First-principles data

Q: What does HSE06 give for Ti on Y's site in cubic Y2O3 (Ia-3) (on the Y site with 6 O neighbours at a mean 2.28 Å, net spin 1 μB at charge +2 and 0 μB at charge +1, in a metastable form at charge +1) (remark: the host also self-traps holes; such barriers missed their lab check, and real ones can be far lower)?
A: The classical thermal barrier for hole capture from the 1D configuration-coordinate model, starting charge state +1 is 0.17 eV.

Task: estimate the rev-vdW-DF2 result for the reaction CH3OH* → CH3* + OH* on Rh(111) precovered with 1.9 (EtCp) per nm² (1.57 nm² cell).
Answer: C-O separation at the saddle point for the dissociating bond 1.95 angstrom, rigid-slab imaginary frequency at the first-order saddle point, given as a positive number 598 1/cm, Bader charge on the adsorbate in the transition state (net) -0.24 e and ZPE correction to the forward barrier -0.10 eV

Task: estimate the DD-r2SCAN result for the vacancy-Ti pair (Vac(Ga)–Ti(Ga)) in monoclinic Ga2O3 (ground-state configuration in each charge state) (remark: the supercell may bias an open shell's anisotropy; not checked against measurements).
Answer: lowest eigenvalue of the elastic dipole tensor in charge state 0 (positive for lattice expansion) -11.6 eV, median of the three elastic dipole tensor eigenvalues for the defect with charge 0 (positive when the crystal tends to expand) -3.8 eV and P1 in the 0 charge state (elastic dipole principal values ordered P1 ≥ P2 ≥ P3, positive for dilatation of the crystal) 4.0 eV

Q: What does r2SCAN give for the C-C pair (C(As)–C(As)) in cubic BAs (charge 0, Cs symmetry, local vibrational mode: the 5th highest of 12 found about its light atoms, mainly a stretch of B-C, in a phonon gap) (remark: the structure may be metastable in r2SCAN; further local modes may be missing)?
A: The mode KE fraction on one B (1.81 Å from defect C) is 0.71, the modal KE fraction on the defect C with the smaller d_min(C–B) is 0.14, the higher of the kinetic energy distribution (KED) fractions for the 2 boron atoms 1.73 Å from the defect's carbon is 0.03 and the kinetic energy fraction of the mode localized on the smaller contributor of the 2 B neighbors at 1.73 Å from the defect C is 0.03.

Q: What does HSE06-D3(BJ)//r2SCAN+rVV10 give for the etch step (*N)Si(OH)3 + H2O(g) → *NH + Si(OH)4(g) (H2O breaking the last Si-N back bond, with a neighbouring group of the surface as the proton's relay; once the site has reacted with 2 H2O) on amorphous Si3N4 with NH2 and NH surface densities of 4.3 and 4.3 nm⁻² (Si site, reactant r(Si-O) = 1.63, 1.64, 1.64 Å and r(Si-N) = 1.71 Å, rupture of the 1.71 Å bond, A_cell = 1.16 nm²) (remark: not checked against measurements; a better way to the gas may need less; its edge-sharing tetrahedra may be unusually reactive; one patch of a glass that a learned potential made; one site of one small amorphous model; the surface is metastable, as it has a lower form)?
A: The desorption energy of the gas-phase product is 1.21 eV.

Q: What does r2SCAN with a full core hole give for an O atom (of a hydroxyl; neighbours Ga at 1.97 Å (which has 4 O), Zn at 1.98 Å (4 O); H at 0.979 Å; 0.98 Å from the defect) at interstitial H (charge +1; as a hydroxyl; nearest metals Zn at 2.3 Å, Ga at 2.4 Å, Ga at 2.8 Å, Zn at 3.0 Å and Zn at 3.1 Å) in amorphous Ga-Zn oxide (Ga:Zn = 1:2) (1 eV broadening, energy scale calibrated to ZnO's measured peak) (remark: not checked against measurements; a learned potential made the glass; includes a lasting rearrangement of the glass)?
A: The O K-edge peak absorption cross section (single peak) is 1.84 Mb.

Task: estimate the PBE0-D3(BJ) on r2SCAN+rVV10 geometries result for one Ar atom in amorphous-phase As2Se3 (most stable site in a single supercell, center 3.25 Å from the nearest unperturbed host atom, shortest guest–host distance d(Ar–Se) = 3.57 Å) (remark: not checked against measurements; a learned potential made the glass).
Answer: E(host + dissolved gas) − E(host) − E(free gas) -0.17 eV

Q: What does rev-vdW-DF2 give for the band of the torsion of OH bonded to Si (the 3rd highest in wavenumber of 3 such; one mode per cell) at the reacting site after the step Si-O-H* + HfCl4 → Si-O-HfCl3* + HCl (earlier: SiCl4 binds at O-H and loses Cl as HCl, then H2O replaces the grafted group's Cl with OH, releasing HCl (three times)) on low-cristobalite SiO2(101) (single-silanol coverage: 4.9 nm⁻²) (1.6 nm² per periodic cell) (remark: not checked against measurements; the product may have lower forms; less sure, as it couples to atoms that were held)?
A: The IR intensity per cell from the dynamic dipole normal to the surface is 22 km/mol.

Q: What does r2SCAN give for an O atom (neighbours Ga at 1.89 Å (which has 4 O), Ga at 2.15 Å (5 O), In at 2.22 Å (5 O), In at 2.38 Å (4 O); 2.68 Å from the defect) at interstitial H (charge -1; as H on metal; nearest metals Ga at 1.7 Å, In at 1.8 Å, Ga at 2.7 Å, In at 3.1 Å and Ga at 3.3 Å) in non-crystalline In-Ga oxide of metal composition In:Ga = 1:1 (remark: not checked against measurements; a learned potential made the glass; usually not the lowest form at this charge; includes a lasting rearrangement of the glass; without the cell's charged background, about 0.2 eV higher per unit of positive charge; with the core hole its sign may differ)?
A: The O 1s XPS binding energy shift (initial-state approximation) referenced to the mean of all O sites in the defect-free film is 0.75 eV and the O 1s binding energy shift without final-state effects, relative to the same atom in the absence of the defect is 0.76 eV.

Task: estimate the HSE06 ΔSCF on r2SCAN+rVV10 geometries result for a C atom (bonded to 3 H and N; C-N 1.45 Å; one of 8 alike) of intact adsorbed Ta(NMe2)5 on clean (0001) face of Al2O3 in the alpha phase (areal coverage of 0.73 per square nanometer) (remark: its lab check passed, but had no case like this; partly dissociated, with a bond stretched by over 18%; at best metastable, as a reacted form is lower).
Answer: C 1s binding energy (referenced to the vacuum level of the adsorbate-free surface, calibrated to one measured line) 290.68 eV

Task: estimate the LAK on r2SCAN geometries result for a Ga atom (bonded to 5 O; 3.26 Å from the defect) at an O vacancy with one H 5.5 Å away (charge +1; as H on metal; the missing O was bonded to 1 In and 2 Ga; the metals nearest to the vacant site are Ga at 1.8 Å, Ga at 2.1 Å, In at 2.3 Å, Ga at 2.8 Å and Ga at 3.3 Å) in amorphous oxide with a metal composition of In:Ga:Zn = 2:3:1 (remark: such values missed their lab check; a learned potential made the glass).
Answer: ⁷¹Ga quadrupolar coupling constant C_Q 16.8 MHz

Q: What does PBEsol on HSE06 geometries give for the Sc-Ga pair (Sc(Zr)–Ga(Zr)) in monoclinic ZrO2 (P21/c) (charge -1, spin 1/2, about C1 symmetry, nucleus: Zr with 7 O at 2.05 to 2.27 Å, 3.68 Å from the atom with the most spin) (remark: this charge is never the stable one; the isotropic part is numerically unsure by about 3 MHz; the isotropic part lacks core polarization)?
A: The isotropic component of the ⁹¹Zr hyperfine tensor is 0.88 MHz.

Q: What does r2SCAN give for single-layer NbOBr2 with the NbOI2-type structure (under -1% biaxial strain, relaxed from a polar initial structure) (remark: not checked against measurements)?
A: The 2D stress along the M–O chain direction, tension positive is -1.22 N/m and the σ^2D along the halogen-bridged axis (positive if tensile) is -0.80 N/m.

Task: estimate the RPBE ΔSCF on r2SCAN+rVV10 geometries result for an N atom (in C2H5N; bonded to 2 C, and to 2 W of the surface) of the adsorbed product of the step NMe2* → MeN=CH2* + H* (earlier: NMe2 is adsorbed alone) on adsorbate-free W(110) (areal coverage of 0.88 per square nanometer) (remark: not checked against measurements; the product may have lower forms).
Answer: core-level N 1s binding-energy shift (relative to N bonded to H and 2 C in gaseous HNMe2, after adding the adsorbate-free surface's work function) -1.49 eV

Task: estimate the r2SCAN result for O_i in a-In-Ga-O (In:Ga = 1:5) (site in which it sits as a peroxide ion with charge 0, one O having Ga neighbours at 2.00, 2.02 Å and the other Ga at 1.86 Å plus In at 2.52 Å, Fermi level at E_CBM, μ_O = ½E_tot(O2)) (remark: a learned potential made the glass; not checked against measurements, and a related check on crystals missed; one site in one model; includes a lasting rearrangement of the glass).
Answer: E^f (q = -2) -1.44 eV

Q: What does r2SCAN+rVV10 give for rocksalt-structured AlN with 12.5% of its cation sites taken by Mg and 12.5% by Ge (stress-free, Al36Mg6Ge6N48 SQS supercell, one configuration)?
A: The average AIM (Bader) charge of Al is 2.54 e, the average AIM (Bader) charge of Ge is 2.18 e, the average AIM (Bader) charge of Mg is 1.72 e and the average AIM (Bader) charge of N is -2.39 e.

Q: What does r2SCAN+rVV10 give for the reaction Si-Si + CH3OH → Si-OCH3 + H-Si of one molecule with one Si-Si bond in H12Si108 model of a-Si:H with 10% H (chosen typical bond 2.29 Å, attacked Si 2×H + 2×Si, leaving Si 4×Si at 101°, 103°, 132° to the bond) (remark: this method missed its lab check on reaction energies; a learned potential made the glass; other bonds change too; some cells of the glass have a lower form; the attacked bond doesn't fully break)?
A: The reaction energy relative to the gas-phase molecule and the pristine glass (negative = exothermic) is 1.75 eV.

Task: estimate the HISS result for the F_O defect in a-In-Ga-Zn-O with a cation ratio of In:Ga:Zn = 1:2:1 (remark: a learned potential made the glass; not checked against measurements; a lower hop is often missed; one hop doesn't show how mobile it is).
Answer: standard deviation over sites of the lowest single-hop barrier for F migration, charge +1 0.38 eV

Q: What does r2SCAN+rVV10 give for the etch step (*Si)Si(OH)3 + H2O2(g) → *Si(OH) + Si(OH)4(g) (H2O2 breaking the last Si-Si back bond; once the site has reacted with 2 H2O) on H-covered Si(110) with one adatom bound to each topmost Si (A_cell = 1.25 nm²) (remark: its k-points omit Γ, so the gap may be too wide; may include the relief of strain in an etched pit)?
A: The E_HOMO − E_vac of the slab (after the step, any gaseous product desorbed) is -5.27 eV and the bottom of the slab's unoccupied states relative to vacuum at the end of the step, with any evolved gas removed is -3.18 eV.

Task: estimate the DD-r2SCAN + one-dimensional multiphonon theory with HSE06 coupling result for a N dopant on an O site in anatase TiO2 (spin magnetic moments of 2 and 1 μB in charge states +3 and +2, respectively, metastable in charge state +3) (remark: one charge is never the lowest (negative U); one vibration describes it poorly; the host also self-traps holes; such values missed their lab check badly, and real capture can be far faster).
Answer: direct NMP hole capture cross section, 300 K, charge state +2 4.3e-17 cm²

Task: estimate the r2SCAN result for an Au dopant on a Ti site in cubic TiSrO3.
Answer: Au–O nearest-neighbour bond length for charge -3 1.98 angstrom and Au displacement from the ideal lattice site, charge state -3 0.99 angstrom

Q: What does HSE06 (relaxed in HSE06) give for F occupying the oxygen site in a-InGaZnO4 (where the host O atom was bonded to Ga at 1.86 and 1.90 Å, to Zn at 2.06 Å and to In at 2.29 Å) (remark: a learned potential made the glass; not checked against measurements; one site in one model)?
A: The Fermi level, counted upwards from the conduction band minimum, at which the ion takes two electrons and parts into a neutral O vacancy and a distant ion (charge +1) is 0.46 eV.

Task: estimate the r2SCAN+rVV10//rev-vdW-DF2 result for HI* → H* + I* on CoSi(100) (Co/Si-terminated) with 6.0 I/nm² preadsorbed (slab cell with a surface area of 1.17 nm²) (remark: the same calculation in rev-vdW-DF2 missed its lab check on clean surfaces' barriers; the slab's lower magnetic state isn't used; it binds differently on the clean surface; the clean surface's value is doubtful).
Answer: ΔEa,app (covered − clean), with gas-phase reference states 1.11 eV

Task: estimate the r2SCAN with HSE06 band edges result for a Nb dopant on a Zn site in ordered Mg0.5Zn0.5O (Pmc21) (chemically ordered alloy) (remark: an unsure finite-size correction).
Answer: zero-phonon energy for hole capture at a centre of charge +2 2.28 eV, dFC (hole capture, initial charge state +2) 1.15 eV, avg. phonon energy (h⁺ capture at q = +2) 72 meV, lower limit on the Huang–Rhys factor for hole capture by a center of charge +2 15.9, classical activation barrier to radiationless hole capture at a centre of charge +2 0.28 eV and emission bandwidth at 300 K for hole capture by a center of charge +2 0.72 eV